Calculated properties

* ZrO2 (P42/nmc), Ag on Zr's site: r²SCAN silver Bader net charge at a total defect charge of +1 1.30 e
* Si(110):H (1 H per top Si), etch step (*Si)(*SiH)SiI2 + I2(g) → (*Si)SiI3 + *SiHI (I2 breaking the Si-Si chain bond; once the site has reacted with 1 HI), 1.25 nm² slab model: RPBE//r2SCAN+rVV10 (remark: not checked against measurements; other bonds change too) energy change on forming the product from the separated reactants -2.55 eV
* cubic BN, carbon–silicon complex (C$_\text{B}$–Si$_\text{B}$), lowest-energy structure taken separately for each charge: DD-r2SCAN (remark: the pair may not be bound; not checked against measurements) lowest diagonal component of the elastic dipole tensor in its principal axes, for charge state +2 and a Fermi level at the valence band edge (positive if it swells the crystal) 14.1 eV, P$_{2}$ (principal elastic dipole components ordered P$_{1}$ ≤ P$_{2}$ ≤ P$_{3}$, positive = expansive), q = +2, E$_{F}$ = E$_{VBM}$ 15.1 eV, P$_{1}$ in the +2 charge state for E$_{F}$ = E$_{v}$ (elastic dipole principal values ordered P$_{1}$ ≥ P$_{2}$ ≥ P$_{3}$, positive for dilatation of the crystal) 15.8 eV
* V substituted at the Hf position in non-crystalline Hf$_{41}$Si$_{11}$N$_{48}$, sample mean, one value per site: RPBE on r2SCAN geometries (remark: not checked against measurements; a learned potential made the glass; some hops differ from the host atom's; sites were chosen for an easy hop of the host's atom) binding energy of the solute–V_Hf pair at neighbouring sites (positive = bound) -0.38 eV, difference in vacancy-mediated diffusion activation energy from Hf self-diffusion, taken as barrier difference less vacancy binding energy -0.34 eV
* AlCl4* → AlCl3* + Cl* on η2-CuAl(001) (Al/Cu-terminated, axis convention b < c < a): r2SCAN+rVV10//rev-vdW-DF2 (remark: the same calculation in rev-vdW-DF2 missed its lab check) E$_{TS}$ − E$_{IS}$, with the adsorbed reactant as initial state 0.07 eV
* amorphous Ga-Zn-O with Ga:Zn = 2:1, Zn atom (neighbours O at 1.95, 1.96, 2.03 and 2.46 Å; nearest metal Zn at 3.01 Å; 2.07 Å from the defect) at an O vacancy with one H 3.0 Å away (charge 0; as H on metal; the missing O was bonded to 2 Ga and 2 Zn; the metals nearest to the vacant site are Ga at 1.9 Å, Zn at 2.1 Å, Ga at 2.1 Å, Zn at 3.2 Å and Ga at 3.2 Å): HSE06 on r2SCAN geometries (remark: not checked against measurements; a learned potential made the glass; the isotropic part lacks core polarization; this form is never the stable one in HSE06) zinc-67 isotropic hyperfine constant 50.9 MHz, principal ⁶⁷Zn hyperfine coupling constant of smallest magnitude 47.9 MHz, principal ⁶⁷Zn HFCC (middle in magnitude) 48.1 MHz, ⁶⁷Zn hyperfine principal value (largest in magnitude) 56.7 MHz
* amorphous Ga-Zn-O with Ga:Zn = 1:2, O atom (bonded to 4 Zn; 3.81 Å from the defect) at an O vacancy (charge +2; the missing O was bonded to 1 Ga and 2 Zn; nearest metals Zn at 2.4 Å, Ga at 2.4 Å, Zn at 3.0 Å, Zn at 3.2 Å and Zn at 3.5 Å): LAK on r2SCAN geometries (remark: such values missed their lab check; a learned potential made the glass) oxygen-17 quadrupolar coupling C_Q 4.28 MHz
* an O vacancy with added H near the interface of Al2SiO5 on GaN(0001), 0.8 Å into the amorphous Al2SiO5 from interface 1, the Ga face, (0001), of GaN against Al2SiO5: r²SCAN (remark: one site in one model; a lower structure may be missing; the passivant doesn't stay bonded at the defect; not checked against measurements) final-minus-initial energy of the passivation reaction, exchanging atoms with molecular H$_{2}$, at E$_{F}$ = E$_{v}$ + E$_{g}$/2 of GaN -0.68 eV
* 4H-SiC (P6$_{3}$mc), nitrogen–phosphorus complex (N$_\text{C}$–P$_\text{C}$), lowest-energy structure taken separately for each charge: r²SCAN (remark: the pair may not be bound; its two charges lie on unlike sites or axes; not checked against measurements) (2+/+) defect level above the top of the valence band 2.11 eV, shift per unit pressure of the (+2/+1) defect level measured from the valence band edge, E$_{T}$ − E$_{V}$ 3 meV/GPa, d[E$_{C}$ − ε(+2/+1)]/dP -1 meV/GPa
* WCl$_{6}$ + H$_{2}$O$_{2}$ → W(OOH)Cl$_{5}$ + HCl (gas-phase protonolysis): ωB97M-V//ωB97X-D3(BJ) (remark: this method missed its lab check on transition metals' reaction enthalpies) reaction enthalpy ΔH$_{r}$ (298 K) -29.3 kJ mol⁻¹, molar Gibbs energy change on reaction at 100 °C and a pressure of 1 bar -28.0 kJ mol⁻¹, molar Gibbs energy change on reaction at 200 °C and a pressure of 1 bar -27.8 kJ mol⁻¹, molar Gibbs energy change on reaction at 300 °C and a pressure of 1 bar -27.7 kJ mol⁻¹, molar Gibbs energy change on reaction at 400 °C and a pressure of 1 bar -27.7 kJ mol⁻¹
* the aqueous oxidation of the Si-Si bond of SiF2-Si on an edge of a ten-atom cage cut from silicon and capped with H, as on a (100) face (a cluster model of silicon) by H2O2 with HCl, 3 further explicit waters, etchant at 1 mol/L, its parts already together, multistep oxidation: ωB97M-V/SMD//B3LYP-D4 (remark: this method missed its lab check) effective activation Gibbs energy at 25 °C (maximum rise above the lowest preceding minimum, reactants included) 72.7 kJ mol⁻¹, base-10 logarithm of the per-bond Eyring rate in s⁻¹ at 25 °C and a pre-associated etchant concentration of 1 mol L⁻¹ 0.1
* PtAl2 (Fm-3m), fluorite-type structure, under a constant hydrostatic tension of 2 GPa, in shear on (001) along [110], other stresses relaxed, stress and strain counted from the hydrostatic state: r²SCAN volume strain ε$_{V}$ under 1.4% applied shear strain 0.0 %, volume strain ε$_{V}$ under 3.5% applied shear strain 0.0 %, volume strain ε$_{V}$ under 7% applied shear strain -0.1 %, volume strain ε$_{V}$ under 10.5% applied shear strain -0.1 %
* rock-salt CaO with 4 Zn for Ca in 16 formula units, one quasi-random cell, stress-free, space group Cm, pseudocubic axes a ≤ b ≤ c, single domain at 0 K and fixed strain: LDA (remark: the same calculation in r2SCAN+rVV10 missed its lab check; functionals give different space groups; the cell is polar, so this may be a frozen ferroelectric's response) lowest principal value of the static dielectric constant κ 23.0, intermediate principal component of the diagonalized static dielectric tensor 30.5, maximum static dielectric eigenvalue ε$_{max}$ 40.3
* Co_6 on bare wz-ZnO(10$\bar{1}$0), lowest total energy among the structures sampled, no cluster-surface reaction: r2SCAN+rVV10 (remark: this method missed its lab check; a larger cell may hold a lower, longer shape; rests on an intact structure that is metastable against reacting with the surface; the flat form isn't level; the reference is hcp Co, though this method puts fcc lower) ΔE per atom relative to bulk metal 1.54 eV
* rutile TiO$_{2}$ with 1 Ti replaced by Ga and 1 by V in a supercell of 16 formula units, energetically preferred among the configurations studied, no residual stress, space group No. 8 (Cm), a ≤ b (ideal rutile host axes), monodomain at 0 K with strain held fixed: r2SCAN+rVV10 with PBEsol's Born charges and ε∞ (remark: this method missed its lab check; the cell is polar, so this may be a frozen ferroelectric's response; undoped rutile TiO2 comes out much too soft) large-signal permittivity along c over ±1 MV/cm 164, P(1 MV/cm) − P(0) along c in the stiffer sense 14.12 μC/cm², stored energy density U for a 1 MV/cm field in the less polarizable sense of the c axis 6.70 J/cm³, field-induced polarization at 1 MV/cm along c (softer field polarity) 14.66 μC/cm², dielectric energy storage density at 1 MV/cm along the more polarizable of the +c and −c directions 6.79 J/cm³
* amorphous Ga2O3, O atom (bonded to 3 Ga; 2.64 Å from the defect) at an O vacancy (charge 0; the missing O was bonded to 3 Ga; nearest metals Ga at 1.6 Å, Ga at 1.6 Å, Ga at 2.7 Å, Ga at 3.1 Å and Ga at 3.6 Å): r²SCAN (remark: not checked against measurements; a learned potential made the glass; with the core hole its sign may differ) O 1s binding energy shift without final-state effects, relative to the O average in the defect-free film 0.28 eV, initial-state ΔBE(O 1s) vs. the same atom without the defect 0.22 eV
* Re-doped ZnO (P63mc, 2.78% of Zn sites substituted, 1.2×10²¹ cm⁻³), periodic neutral dopants, r2SCAN lattice of the undoped material, dopant site symmetry 1, SOC not included: r²SCAN (remark: not checked against measurements; another form is close in energy, and other methods may prefer it) dopant-induced VB edge shift (host-core reference) -0.055 eV, fraction of spectral weight preserved at the valence band edge 81 %, Re share of the VB edge 0.7 %, energy of the minority-spin valence band edge relative to the majority-spin edge 0.020 eV
* 4-layer GaS with stacking sequence AbbA-BccB-CaaC-AccA, bottom-up stacking notation, uppercase anions: LDA (remark: not checked against measurements) calculated energy band gap 1.60 eV
* thermal ALD of MoSi2 on Mo/Si-terminated tetragonal MoSi2(110) from MoCl5, then SiH4, then H2, doses: 10 Pa for 2 s then 100 Pa for 10 s then 100 Pa for 10 s, with 5 s purges: a mean-field microkinetic model on RPBE//rev-vdW-DF2 (worse than guessing on published processes) (remark: this model missed its lab check; some by-products' volatility is assumed; no growth of MoSi2; that may be false, as this functional puts deposition too far uphill; the amount may depend on the film's assumed reach) net Mo growth per cycle at 100 °C 0.00 atoms/nm², net Si growth per cycle at 100 °C 0.00 atoms/nm², net Mo growth per cycle at 200 °C 0.00 atoms/nm², net Si growth per cycle at 200 °C 0.00 atoms/nm², net Mo growth per cycle at 300 °C -0.0084 atoms/nm², net Si growth per cycle at 300 °C -0.017 atoms/nm²
* homogeneous gas reaction in which Ru(CH$_{2}$CHCH$_{2}$)$_{2}$ oxidatively adds H$_{2}$O to afford RuH(CH$_{2}$CHCH$_{2}$)$_{2}$(OH): CCSD(T)//ωB97X-D3(BJ) (remark: the same calculation in ωB97M-V missed its lab check on transition metals' reaction enthalpies) reaction enthalpy ΔH$_{r}$ (298 K) -47.1 kJ mol⁻¹
* β-Si$_{3}$N$_{4}$, technetium-for-silicon substitution, charge -2, spin 1/2, about C1 symmetry, nucleus: Si with 4 N at 1.64 to 1.77 Å, 3.03 Å from the atom with the most spin: HSE06 (remark: the isotropic part lacks core polarization) isotropic part of the ²⁹Si hyperfine tensor -13.4 MHz, ²⁹Si anisotropic HFCC A$_{aniso}$ (A∥ = A$_{iso}$ + 2A_aniso) -1.17 MHz
* product complex of the gas-phase ligand exchange Ir(acac)(CO)2 + TiCl4 → IrCl(CO)2 + Ti(acac)Cl3, singlet; acac: acetylacetonate: PBE0-D3(BJ)//ωB97X-D3(BJ) (remark: not checked against measurements) H(298 K) − ΣH(free reactants, 298 K) -89.1 kJ mol⁻¹
* reaction TiCpCl3* + SiCl3* → TiCpCl2* + SiCl4* on Si/Ti-terminated Ti5Si3(0001): harmonic transition-state theory on optB88-vdW//rev-vdW-DF2 (remark: the same calculation in rev-vdW-DF2 missed its lab check on barriers; the program warned about an electronic state; an adsorbate's ring lies on the surface, and has nearly left its metal; close to its periodic image, so may depend on the cell's size; only an estimate, as no saddle converged) log10 k$_{b}$ (s⁻¹ per site, unit coverages) at 300 °C -2.9
* a-InGaZnO$_{4}$ (cooling rate 3 K/ps), O atom (of a hydroxyl; neighbours Zn at 2.05 Å (which has 5 O), Zn at 2.08 Å (5 O), In at 2.34 Å (5 O); H at 0.973 Å; 0.97 Å from the defect) at interstitial H (charge +1; as a hydroxyl; nearest metals Zn at 2.5 Å, Zn at 2.6 Å, In at 2.7 Å, Zn at 2.9 Å and Zn at 3.0 Å), convolved with a 1 eV broadening function, energies calibrated on the observed peak of ZnO: r2SCAN with half a core hole (remark: such values missed their lab check; a learned potential made the glass) O K-edge absorption threshold (taken at a cross-section of 0.25 Mb) 533.44 eV, O K-edge absorption centroid position in the 528–548 eV window 539.88 eV, O K-edge NEXAFS peak position (1st of 2) 537.2 eV, O K-edge NEXAFS peak energy (2nd peak out of 2) 544.0 eV